Calculations on dissolved Pt in orthorhombic RhSi in Pnma (element-rich limits at μi = μi(pure element) or where a vacancy formation energy reaches zero, other compounds neglected) with optB86b-vdW on r2SCAN geometries (remark: the same calculation in r2SCAN missed its lab check; this route is in doubt) yield an activation energy for Si-vacancy-mediated diffusion at equilibrium under Rh-rich conditions, referenced to the most stable site of 2.85 eV and an equilibrium activation energy for diffusion by the Si vacancy mechanism, relative to its most stable site (Si-rich limit) of 7.56 eV. With optB86b-vdW on r2SCAN geometries, we obtain for dissolved La in orthorhombic TiSi2 in Cmcm (element-rich limits at μi = μi(pure element) or where a vacancy formation energy reaches zero, other compounds neglected) (remark: the same calculation in r2SCAN missed its lab check) an activation energy for Si-vacancy-mediated diffusion at equilibrium under Ti-rich conditions, referenced to the most stable site of -0.06 eV and an equilibrium activation energy for diffusion by the Si vacancy mechanism, relative to its most stable site (Si-rich limit) of 3.02 eV.